Simulation summary

Crystal; Case; Functional; Remark; Result
amorphous InGaZnO4 slab bearing 6.9 OH per square nanometer of surface; "band of the Ti-Cl stretch of Cl bonded to Ti (mixed with the Ti-Cl stretch of Cl bonded to Ga and Ti; Zn-O stretch of OH bonded to two Zn; the lower in wavenumber of 2 such; one mode per cell) at the reacting site after the step O-H* + TiCl4 → O-TiCl3* + HCl, A_cell = 1.2 nm²"; rev-vdW-DF2; "one small patch, and a learned potential made the glass; the product may have lower forms"; mean length of the stretching bonds 2.306 Å
zinc-blende BN; vacancy–Si complex (V_N–Si_B), charge 0, spin 1, about C3v symmetry, nucleus: B with 3 N at 1.54 to 1.56 Å and 1 Si at 2.18 Å, 2.18 Å from the atom with the most spin, mean of 3 alike; DD-PBE0 on HSE06 geometries; -; "isotropic ¹¹B hyperfine coupling a 81.1 MHz; axial ¹¹B hyperfine coupling b (A∥ = a + 2b) 13.3 MHz; quadrupole coupling eQVzz/h of ¹¹B 0.47 MHz; net spin on the atom (in its Voronoi cell) 0.356 electrons"
5-atom rhenium cluster on the (0001) surface of cobalt; lowest-energy structure lying parallel to the surface; RPBE; -; "shortest Re-Re distance within the cluster 2.41 Å; shortest distance to a surface Co atom 2.43 Å; net Bader charge on the cluster 0.01 e; net Hirshfeld spin moment on the cluster 0.8 μB; adhesion energy against the free cluster frozen in this shape (positive if bound) 12.89 eV"
CH3C(CH)O(ads) → CH2C(CH)O(ads) + H(ads) on Al/Cu-terminated η2-CuAl(001) in the b < c < a axis setting; -; harmonic transition-state theory on RPBE//rev-vdW-DF2; -; "log10 of the forward rate constant in s⁻¹ (200 °C) -3.2; log10 of the forward rate constant in s⁻¹ (300 °C) -0.5; log10 of the forward rate constant in s⁻¹ (400 °C) 1.3; log10 of the backward rate constant in s⁻¹ (300 °C, per site at unit coverages) 4.8"
amorphous InZnO_x (In/Zn = 1/2); "O atom (bonded to 2 In and 2 Zn; 2.89 Å from the defect) at interstitial H (charge -1; as H on metal; nearest metals Zn at 1.8 Å, In at 2.0 Å, In at 2.1 Å, Zn at 2.9 Å and Zn at 2.9 Å)"; r2SCAN; "such values missed their lab check; a learned potential made the glass; usually not the lowest form at this charge; includes a lasting rearrangement of the glass"; "quadrupole coupling C_Q of ¹⁷O -1.07 MHz; field-gradient asymmetry η 0.24"
an extra Zr atom in amorphous Ta50N32O18; relaxed from the largest voids, mean over sites; r2SCAN; "this method missed its lab check; a learned potential made the glass; single hops understate the barrier to diffusion"; barrier of the easiest single hop 1.21 eV
wz-BeO with a cation-site Zn concentration of 25%; unstressed, disorder represented by a single Be36Zn12O48 quasirandom cell; r2SCAN+rVV10; not checked against measurements; "lattice constant a 2.825 Å; lattice constant c 4.573 Å"
cluster of 6 Au atoms on α-cristobalite SiO2(101) terminated by 2.4 OSi(CH3)3 and 2.4 OH groups per square nanometer; prior to any reaction with the substrate; HSE06+D3(BJ)//r2SCAN+rVV10; "the same calculation in r2SCAN+rVV10 missed its lab check; may include a change of the surface itself; an atom lies within the surface; the flat form may be barely stable, or a saddle; the flat form isn't level"; energy of the heaped or upright form less the flat-lying form -0.52 eV
cubic diamond (C); substitutional Nb atom, spin magnetic moments of 0 and 1 μB in charge states +1 and 0, respectively; HISS; this method missed its lab check; "transition level above valence band (+1/0) 2.77 eV; transition level below conduction band (+1/0) 3.25 eV"
fcc Ir Σ9 (114)[1-10] symmetrical tilt grain boundary containing Sn; substitutional solute on the Ir site, 3.19 atoms nm⁻²; PBEsol + Landauer transport; "the same calculation in r2SCAN missed its lab check on pure metals' clean boundaries; a lower structure may exist; may not be converged"; "specific resistance added to the clean boundary's 0.055 fΩ m²; specific resistance 0.598 fΩ m²; mean electron reflection probability 55.3 %; Landauer conductance per area 0.9235 ×10¹⁵ S/m²"
As_Si in ZrSi2(021) (Si termination, depth 5.3 Å); unit-cell axes c < a < b; r2SCAN+rVV10 on rescaled rev-vdW-DF2 geometries; the same calculation in rev-vdW-DF2 missed its lab check on pure metals; substitution energy (As taken from gaseous AsH3 minus 3/2 H2, Si returned to solid Si) -0.88 eV
reaction Hacac* → acac* + H* on Al/Cu-terminated θ-CuAl2(101); Hacac: acetylacetone (enol), acac: acetylacetonate; harmonic transition-state theory on rev-vdW-DF2; this method missed its lab check on barriers; "log10 of the forward rate constant in s⁻¹ (200 °C) 11.6; log10 of the forward rate constant in s⁻¹ (300 °C) 12.0; log10 of the forward rate constant in s⁻¹ (400 °C) 12.3; log10 of the backward rate constant in s⁻¹ (300 °C, per site at unit coverages) 1.9; log10 of the reaction probability per collision from the gas (300 °C) 0.0"